Ge diffusion in bulk Cu / DFT-PBEsol (remark: the same calculation in r2SCAN missed its lab check) / relative stability of substitutional Ge (energy above the lowest-energy Ge state there): 0.00 eV / energy of substitutional Ge paired with an Cu-site vacancy, relative to the lowest-energy Ge state there: 1.05 eV